When tetrakis(dimethylamido)hafnium adsorbed on a full inhibitor layer of butylphosphonic acid (bound by BuPO3H2 → PC4H10O3* + H*; 3.8 per nm²) on clean C54-TiSi₂(001) surface (1.57 nm² cell) is calculated with r2SCAN+rVV10 (remark: not checked against measurements; the slab has a lower form), the adsorption energy for molecular (undissociated) adsorption, negative if favourable is -0.85 eV.

We ran r2SCAN+rVV10 on tricarbonyl(cycloheptatriene)molybdenum adsorbed on a full inhibitor layer of (dimethylamino)trimethylsilane (bound by SiMe3(NMe2) + H* → SiC3H9* + C2H7N; 2.7 per nm²), less one molecule per cell, on a-Al₂O₃ with an OH site density of 7.2 sites/nm² (1.11 nm² cell) (remark: not checked against measurements; one patch of a glass that a learned potential made; the slab has a lower form) and found that its adsorption energy for molecular (undissociated) adsorption, negative if favourable is -1.02 eV.

We ran optB88-vdW//r2SCAN+rVV10 on (benzene)(1,3-cyclohexadiene)ruthenium adsorbed on a full inhibitor layer of bis(dimethylamino)dimethylsilane (bound by SiMe2(NMe2)2 → SiC4H12N* + C2H6N*; 1.1 per nm²), less one molecule per cell, on bare TiN(100) (1.78 nm² cell) (remark: not checked against measurements) and found that its adsorption energy for molecular (undissociated) adsorption, negative if favourable is -1.05 eV.

We ran HSE06-D3(BJ)//r2SCAN+rVV10 on tricarbonyl(trimethylenemethane)ruthenium adsorbed on a full inhibitor layer of (dimethylamino)dimethyl(3,3,3-trifluoropropyl)silane (bound by SiMe2(C2H4CF3)(NMe2) + H* → SiC5H10F3* + C2H7N; 0.7 per nm²) on methylated amorphous SiO2 (a model of SiOCH), with 2.8 Si-CH3 and 1.4 OH per nm² (1.45 nm² cell) (remark: not checked against measurements; one patch of a glass that a learned potential made; the slab may have a lower form) and found that its adsorption energy for molecular (undissociated) adsorption, negative if favourable is -0.63 eV.

We ran ωB97M-V//r2SCAN+rVV10 on MoO2Cl2 adsorbed on a full inhibitor layer of butylphosphonic acid (bound by BuPO3H2 + OH* → PC4H10O3* + H2O; 3.3 per nm²) on amorphous HfO2 with 6.7 OH per nm² (1.19 nm² cell) (remark: not checked against measurements; includes a rearrangement of the surface; one patch of a glass that a learned potential made; the reference layer relaxed to a lower form) and found that its adsorption energy for molecular (undissociated) adsorption, negative if favourable is -0.84 eV.

When HfCl4 adsorbed on a full inhibitor layer of bis(dimethylamino)dimethylsilane (bound by SiMe2(NMe2)2 + H* → SiC4H12N* + C2H7N; 3.1 per nm²) on amorphous Ta2O5 with 4.7 OH per nm² (1.27 nm² cell) is calculated with optB88-vdW//r2SCAN+rVV10 (remark: not checked against measurements; one patch of a glass that a learned potential made; the slab has a lower form), the adsorption energy for molecular (undissociated) adsorption, negative if favourable is -0.59 eV.

When (cyclopentadienyl)tris(dimethylamido)hafnium adsorbed on a-TiO₂ with an OH site density of 4.1 sites/nm² (1.46 nm² cell) is calculated with optB88-vdW//r2SCAN+rVV10 (remark: not checked against measurements; one patch of a glass that a learned potential made; the adsorbed molecule has a nearly broken bond), the adsorption energy for molecular (undissociated) adsorption, negative if favourable is -1.85 eV.

When HfCl4 adsorbed on a full inhibitor layer of (dimethylamino)trimethylsilane (bound by SiMe3(NMe2) → SiC5H14N* + ½ H2; 2.0 per nm²), less one molecule per cell, on bare Cu(100) (1.01 nm² cell) is calculated with r2SCAN+rVV10 (remark: not checked against measurements), the adsorption energy for molecular (undissociated) adsorption, negative if favourable is -1.88 eV.

We ran rev-vdW-DF2//r2SCAN+rVV10 on tetrakis(dimethylamido)zirconium adsorbed on a full inhibitor layer of bis(dimethylamino)dimethylsilane (bound by SiMe2(NMe2)2 → SiC4H12N* + C2H6N*; 1.3 per nm²), less one molecule per cell, on bare W(110) surface (1.48 nm² cell) (remark: not checked against measurements; its electronic state is in doubt) and found that its adsorption energy for molecular (undissociated) adsorption, negative if favourable is -2.06 eV.

When H2 adsorbed on bare Ir(111) (1.02 nm² cell) is calculated with optB88-vdW//r2SCAN+rVV10 (remark: not checked against measurements), the adsorption energy for molecular (undissociated) adsorption, negative if favourable is -0.05 eV.

We ran rev-vdW-DF2//r2SCAN+rVV10 on bis(ethylcyclopentadienyl)ruthenium adsorbed on a full inhibitor layer of acetic acid (bound by AcOH + OH* → C2H3O2* + H2O; 3.4 per nm²), less one molecule per cell, on a-WO₃ with 4.1 OH/nm² (W native oxide model) (1.46 nm² cell) (remark: not checked against measurements; its electronic state is in doubt; one patch of a glass that a learned potential made) and found that its adsorption energy for molecular (undissociated) adsorption, negative if favourable is -0.88 eV.

We ran r2SCAN+rVV10 on acetic acid adsorbed on bare Ru(0001) surface (1.01 nm² cell) and found that its adsorption energy for molecular (undissociated) adsorption, negative if favourable is -1.11 eV.

We ran ωB97M-V//r2SCAN+rVV10 on (ethylcyclopentadienyl)(pyrrolyl)ruthenium adsorbed on a full inhibitor layer of acetic acid (bound by AcOH + NH2* → C2H3O2* + NH3; 4.3 per nm²) on a-Si₃N₄ surface bearing 4.3 NH₂ groups and 4.3 NH groups per nm² (1.16 nm² cell) (remark: not checked against measurements; one patch of a glass that a learned potential made; the slab has a lower form) and found that its adsorption energy for molecular (undissociated) adsorption, negative if favourable is -0.98 eV.

We ran ωB97M-V//r2SCAN+rVV10 on H2 adsorbed on a full inhibitor layer of aniline (bound by aniline + OH* → C6H6N* + H2O; 2.3 per nm²) on hydroxylated m-ZrO₂(-111) with 4.5 bridging OH/nm² (1.33 nm² cell) (remark: r2SCAN+rVV10 missed its lab check on layers' densities and losses) and found that its adsorption energy for molecular (undissociated) adsorption, negative if favourable is -0.10 eV.

When bis(ethylbenzene)molybdenum adsorbed on a full inhibitor layer of trimethoxy(propyl)silane (bound by Si(nPr)(OMe)3 → SiC5H13O2* + CH2O* + ½ H2; 2.0 per nm²) on bare Mo(110) surface (1.54 nm² cell) is calculated with r2SCAN+rVV10 (remark: not checked against measurements), the adsorption energy for molecular (undissociated) adsorption, negative if favourable is -0.85 eV.

When MoO2Cl2 adsorbed on a full inhibitor layer of 3-hexyne (bound by hexyne → C6H9* + ½ H2; 3.0 per nm²), less one molecule per cell, on bare Pt(111) surface (1.67 nm² cell) is calculated with optB88-vdW//r2SCAN+rVV10 (remark: not checked against measurements), the adsorption energy for molecular (undissociated) adsorption, negative if favourable is -1.22 eV.